cubic BN, Ta interstitial (Ta_{i}), at the chemical-potential limit giving the lowest formation energy, Δμ(Ta) = -0.92 eV (elemental reference) by r2SCAN with HSE06 band edges (remark: a lower state may be missing; not checked against measurements) -> charge-state -2 formation energy (E_F at the VB maximum) 32.70 eV
molybdenite (MoS2) in P6_3/mmc, #194, Na interstitial (Na_{i}), at the chemical-potential limit giving the lowest formation energy, Δμ(Na) = -1.31 eV (elemental reference) by r2SCAN+rVV10 with HSE06 band edges (remark: a lower state may be missing; not checked against measurements) -> charge-state +1 formation energy (E_F at the VB maximum) 0.04 eV, midgap formation energy 0.78 eV
2H-Se2W, Pt replacing W (Pt_{W}), under the most favourable growth conditions for the dopant, Δμ_Pt = -1.33 eV and Δμ_W = -1.83 eV relative to the elemental phases by r2SCAN+rVV10 with HSE06 band edges (remark: not converged with the cell's size; not checked against measurements) -> charge-state +1 formation energy (E_F at the VB maximum) 2.83 eV
rhombohedral GaInO4Zn in R3m, #160, F replacing O (F_{O}), at the 3a Wyckoff position, nearest neighbours 1 Ga + 3 Zn, d_avg = 1.98 Å, growth conditions most favourable for incorporation, Δμ(F) = -3.83 eV, Δμ(O) = -3.07 eV, zero = pure element by r2SCAN with HSE06 band edges (remark: not checked against measurements) -> charge-state +1 formation energy (E_F at the VB maximum) -2.79 eV, midgap formation energy -1.27 eV